Calculated properties

Compound, Symmetry, Functional, Atomic volume [A^3/atom]
WMoC2, Pmm2, r²SCAN, 10.4
K2HgSnTe4, I-42m, r2SCAN+rVV10, 33.8
LiAlS2, I-42d, r²SCAN, 19.8
orthorhombic Cu2CdSiSe4, Pmn21, HSE06+D3, 21.7
orthorhombic Mg2HgSe3, Cmc21, r²SCAN, 27.3
In4GeSe4, Pa-3, r2SCAN+rVV10, 27.6
orthorhombic Cu3Ti4O12, Immm, r2SCAN+U, 10.4
orthorhombic CdAlAsSe, Pca21, r²SCAN, 25.4
monoclinic ordered GdI0.5Cl2.5, Pm, r²SCAN, 29.0
monoclinic MgSnAsP, Cc, r2SCAN+rVV10, 26.0
Be3Si9B36C, R3m, r²SCAN, 9.8
monoclinic Sn3GeO5, P21, r²SCAN, 16.5